First-principles data

crystal & case & functional & remark & total electron-impact ionization cross section at 15 eV [Å²] & total electron-impact ionization cross section at 20 eV [Å²] & total electron-impact ionization cross section at 30 eV [Å²] & total electron-impact ionization cross section at 50 eV [Å²] & total electron-impact ionization cross section at 70 eV [Å²] & total electron-impact ionization cross section at 100 eV [Å²] \\
\hline
gaseous WF5(OtBu) & name: (tert-butoxo)pentafluorotungsten & binary-encounter-Bethe (BEB) theory on G0W0 levels//ωB97X-D3(BJ) & not checked against measurements & 0.592 & 4.42 & 11.5 & 18.4 & 21.0 & 21.7 \\
gaseous SiHF2Cl & name: chlorodifluorosilane & binary-encounter-Bethe (BEB) theory on G0W0 levels//ωB97X-D3(BJ) & not checked against measurements & 0.359 & 1.79 & 4.45 & 6.99 & 7.80 & 7.93 \\